First-principles data

The reaction [C5H15NSi]* + HfCl4 → [C5H15NSi]·HfCl4 at a full inhibitor layer of (dimethylamino)trimethylsilane (bound by SiMe3(NMe2) → SiMe3(NMe2)*; 0.9 per nm²) on amorphous Al₂O₃ bearing 7.2 fluorine atoms per square nanometer (1.11 nm² of surface per supercell) was studied in r2SCAN+rVV10 (remark: one patch of a glass that a learned potential made; the slab has a lower form), where its reacting Hf-N distance at the transition state equals 4.02 Å and its reacting N-Al distance at the transition state equals 4.07 Å. Within r2SCAN+rVV10, the reaction [C6H6N]* + HfCpCl3 → Cl* + [C6H6N]Hf(C5H5)Cl2* (HfCpCl3 = trichloro(cyclopentadienyl)hafnium) at a full inhibitor layer of aniline (bound by aniline → C6H6N* + ½ H2; 2.7 per nm²) on bare W(110) (1.48 nm² cell) (remark: an unconfirmed saddle) is found to have a reacting Hf-N distance at the transition state of 3.03 Å, a reacting Hf-Cl distance at the transition state of 2.88 Å, a reacting Cl-W distance at the transition state of 3.48 Å and a reacting N-W distance at the transition state of 2.74 Å. The reaction [C6H6N]* + Hf(NMe2)4 → NMe2* + [C6H6N]Hf(NMe2)3 (Hf(NMe2)4 = tetrakis(dimethylamido)hafnium) at a full inhibitor layer of aniline (bound by aniline → C6H6N* + ½ H2; 3.9 per nm²) on bare Cu(100) (1.01 nm² cell) was studied in r2SCAN+rVV10 (remark: a surface atom is drawn up, over an unknown barrier; an inhibitor lifts off the surface, over an unknown barrier; an unconfirmed saddle), where its shorter reacting Hf–N bond distance at the saddle point equals 2.26 Å, its transition-state Hf-N distance of the reacting pairs, longer of the two equals 3.26 Å, its shorter reacting N–Cu bond distance at the saddle point equals 1.84 Å and its transition-state N-Cu distance of the reacting pairs, longer of the two equals 1.92 Å. Within r2SCAN+rVV10, the reaction Hf(NMe2)4 → Hf(NMe2)3* + NMe2* (Hf(NMe2)4 = tetrakis(dimethylamido)hafnium) at a full inhibitor layer of butanethiol (bound by BuSH → C4H9S* + ½ H2; 6.5 per nm²), less one molecule per cell, on clean NiAl(110) surface (0.92 nm² of surface per supercell) (remark: a surface atom is drawn up, over an unknown barrier; an inhibitor lifts off the surface, over an unknown barrier; an unconfirmed saddle; includes a rearrangement of the surface; the inhibitors move aside, over an unknown barrier; the reference layer relaxed to a lower form) is found to have a reacting Hf-N distance at the transition state of 2.71 Å and a reacting N-Ni distance at the transition state of 1.81 Å.